## t-phase (P42/nmc) ZrO2 with Mg dopants on 3.12% of cation sites and both compensating (1.56%) and uncompensated (3.12%) vacancies on the O sublattice, zero stress, one Zr31MgO61 special quasirandom structure (SQS)
r2SCAN+rVV10 results
mean BEC of Mg: 2.39 e
mean BEC of Zr: 5.30 e
mean BEC of O: -2.73 e